## Al4N3P (space group P3m1, no. 156), 3 GPa
r2SCAN results
cell length a: 3.251 Å
cell length c: 10.70 Å
crystal density: 3.066 g/cc
mean nearest-neighbour (NN) spacing: 1.934 Å

## VCrNi8 intermetallic (space group P4/m, no. 83), -1.2% isotropic strain within the (001) plane
r2SCAN results
cell length a: 5.486 Å
cell length c: 3.499 Å
crystal density: 9.024 g/cc
mean nearest-neighbour (NN) spacing: 2.440 Å
shortest Cr nearest-neighbour distance: 2.440 Å
longest Cr–X distance (X = first-shell neighbor): 2.454 Å

## Cu2SiSe3 (space group Imm2)
r2SCAN results
cell length a: 3.888 Å
b-axis lattice constant: 11.55 Å
cell length c: 5.535 Å
crystal density: 5.239 g/cc
mean nearest-neighbour (NN) spacing: 2.327 Å
experiment: Cu2SiSe3 (β, monoclinic, Cc): density 5.15 g/cm³

## IrPtRu2Ni4Si4 (space group I4mm)
r2SCAN results
cell length a: 4.942 Å
cell length c: 12.07 Å
mean Pt–neighbor distance (13 nearest neighbors): 2.753 Å
mean Ir–neighbor distance (13 nearest neighbors): 2.746 Å

## Sc2Mn3Fe intermetallic (space group R-3m, no. 166)
PBEsol results
cell length a: 4.766 Å
cell length c: 12.25 Å
crystal density: 6.422 g/cc
mean nearest-neighbour (NN) spacing: 2.535 Å

## 27R-silicon carbide, -0.8% isotropic strain within the (0001) plane
r2SCAN results
cell length a: 3.053 Å
cell length c: 68.10 Å
crystal density: 3.269 g/cc
mean nearest-neighbour (NN) spacing: 1.873 Å
shortest Si nearest-neighbour distance: 1.872 Å
longest Si–X distance (X = first-shell neighbor): 1.892 Å
experiment: unstrained SiC (27R, R3m): a = 3.073, c = 67.86 Å, density 3.21 g/cm³

## B2Cl3I3 (space group P-6), at 1.5 GPa
HSE06+D3 results
cell length a: 6.661 Å
cell length c: 6.498 Å
crystal density: 3.383 g/cc
mean nearest-neighbour (NN) spacing: 1.915 Å
shortest I nearest-neighbour distance: 2.098 Å
longest I–X distance (X = first-shell neighbor): 2.098 Å

## corundum-type vanadium sesquioxide
r2SCAN results
cell length a: 4.973 Å
cell length c: 14.01 Å
crystal density: 4.976 g/cc
mean nearest-neighbour (NN) spacing: 1.970 Å
shortest V nearest-neighbour distance: 1.970 Å
longest V–X distance (X = first-shell neighbor): 2.065 Å
experiment: a = 4.99, c = 13.98 Å (karelianite), density 4.87 g/cm³ (corundum, given as specific gravity)